PBEsol predicts that GdRbTe4(100) (P4/nbm) (10.1 Å film) has a surface formation energy of 0.43 J/m^2.

r2SCAN predicts that a W-on-Ta substitution (W_Ta) (next to 2 Ag, 7 Al, 3 Cu and 4 Ta) in Al2CuAgTa2 (Pm) (1 in 12) (remark: doubtful: the average over energy may be far from the value at the Fermi level itself, and can even change the other way) has a DOS near E_F (about ±0.4 eV) of 0.517 states/eV per atom.

HSE06 predicts that As substituting for P in BaMg2P2O8 (R-3) (12.5% As) has a unit-cell parameter a of 4.865 Å, a lattice parameter c of 23.53 Å, an average of the 4 shortest interatomic distances from the doping site of 1.684 Å and a ΔV/V (per-atom volumes) of 1.033 %.

HSE06+D3 predicts that a free-standing 2D crystal of TiZrHf2Se8 (P2/m) (1 layer) has a conduction band minimum below the vacuum level of 5.05 eV.

DD-r2SCANH predicts that a neutral Tl monovacancy (V_Tl) in TlLiNa2Cl6 (R3) (40-atom cell) has a calculated width of the largest electronic gap close to E_F of 4.681 eV, a calculated ε(lowest unoccupied) − ε(highest occupied) of 4.681 eV, a cell spin magnetic moment of 3 μ_B and a maximum spin magnetic moment on a single atom of 0.452 μ_B.

r2SCAN gives a Cd-on-Hg substitution (Cd_Hg) in Hg2Rh (P4/mmm) (1 in 16) a DOS near E_F (about ±0.4 eV) of 0.381 states/eV per atom.

PBEsol predicts that TlDy(110) (Pm-3m) (8.0 Å film) has an average nearest-neighbor distance of 3.254 Å, a film thickness (nucleus to nucleus) of 5.421 Å and a smallest interatomic separation of 3.241 Å.

SevenNet-l3i5 (machine-learned potential) predicts that RhTa6Sb (P-4m2) has a ΔE_f of -0.18 eV per atom.

PBEsol gives neutral F in an interstitial position (F_i) in InZnCsCl6 (P312) (27-atom cell) a maximum host-atom displacement of 4.067 Å.

r2SCANh gives Cu substituting for Ca in CaGeO3 perovskite (Pnma) (1 in 8) (remark: doubtful) a calculated width of the largest electronic gap close to E_F of 2.235 eV.

PBEsol+DMFT gives AgNiPt2(110) (P4/mmm) (3.9 Å film) a maximum dynamically screened moment of a d shell in the paramagnetic state of 0.611 μ_B, a highest instantaneous on-site magnetic moment of the d electrons of 1.085 μ_B and a mass enhancement m*/m of 1.627.

PET-OMat-S (machine-learned potential) predicts that AlInPd4La2(10-10) (P-3m1) (3.9 Å film) has a surface formation energy of 1.22 J/m^2.

LAK gives a neutral Zn monovacancy (V_Zn) in ZnScMg2 (F-43m) (32-atom cell, from the pure elements) (remark: doubtful: it includes the strain energy of another functional's geometry) an E_form of 1.93 eV.

r2SCAN predicts that neutral F in an interstitial position (F_i) in Zn2Hg2Se3Te (P-4m2) (32-atom cell, from the pure elements) has an E_form of -1.87 eV.

LAK gives a neutral O monovacancy (V_O) in SnGeSiO6 (P312) (27-atom cell, from the pure elements) (remark: doubtful: it includes the strain energy of another functional's geometry) an E_form of 5.26 eV.

HSE06 predicts that HfTi5Ga6 (Immm) (remark: doubtful: it includes the strain energy of another functional's geometry) has a ΔE_f of -0.51 eV per atom.

HSE06 gives a Pb-on-Na substitution (Pb_Na) in Ti6Na2O13 (C2/m) (1 in 4) (remark: doubtful: a hybrid seldom loses a moment, so this one has probably kept a false state from its start) a calculated width of the largest electronic gap close to E_F of 3.702 eV, a calculated ε(lowest unoccupied) − ε(highest occupied) of 0.000 eV, a cell spin magnetic moment of 0.000 μ_B and a maximum spin magnetic moment on a single atom of 0.183 μ_B. In the lab, undoped Ti6Na2O13 (C2/m) shows a band gap of 3.5 eV (powder).

HSE06 gives ZnCdGeO4 (Cm) a calculated width of the largest electronic gap close to E_F of 2.193 eV and a calculated ε(lowest unoccupied) − ε(highest occupied) of 2.193 eV.

LDA predicts that TiInCu3Se4 (P-43m) has an electron effective mass m* of 0.81 m₀.

PBEsol predicts that Mo4Cr5 (I4/mmm) has a volume of 13.1 Å³ per atom.

r2SCAN gives Zn7Ir3(100) (C2/m) (13.3 Å film) a workfunction of 4.81 eV.

PBEsol gives PbBaF6 (R-3) a Hill shear modulus of 21.63 GPa, a Young's modulus E in the Hill approximation of 54.45 GPa, an elastic tensor component C11 of 69.61 GPa, an elastic tensor component C12 of 20.93 GPa and an elastic tensor component C13 of 13.80 GPa.

r2SCAN+D3(BJ)-ATM gives KAt (Fm-3m) a ΔE_f of -1.73 eV per atom.

PBEsol predicts that Y2ScAlN4 (C2/m) has a ΔE_f of -1.64 eV per atom.

PET-MAD-S 1.6 (machine-learned potential) predicts that an I-on-Te substitution (I_Te) (site 1 of 7) in Zn6HgTe7 (P1) (1 in 14) has a substitution energy E_sub of 0.10 eV.

HSEsol predicts that AlTi3O(110) (Cmcm) (5.8 Å film) has a calculated E_g of 0.00 eV.

PBEsol gives an I-on-Se substitution (I_Se) in ZnBeSe2 (P-4m2) (1 in 16) a substitution energy E_sub of 2.45 eV.

r2SCAN predicts that Ru substituting for Cd in chalcopyrite CdSnAs2 (I-42d) (1 in 8) (remark: doubtful) has a cell spin magnetic moment of 0.001 μ_B and a maximum spin magnetic moment on a single atom of 0.000 μ_B.

PBEsol+DMFT gives Al6CuRu7 (P4/mmm) a maximum dynamically screened moment of a d shell in the paramagnetic state of 0.302 μ_B and a highest instantaneous on-site magnetic moment of the d electrons of 1.521 μ_B.

PET-OMAD-S (machine-learned potential) gives AlBiS2 (R-3m) a ΔE_f of -0.81 eV per atom.

vdW-DF-cx predicts that a Pd-on-Ir substitution (Pd_Ir) in Cu3Au-type Ir3V (1 in 24) has a DOS near E_F (about ±0.4 eV) of 0.673 states/eV per atom.

HISS predicts that LiPoO2Br(001) (P21/m) (14.3 Å film) has a conduction band minimum below the vacuum level of 3.68 eV.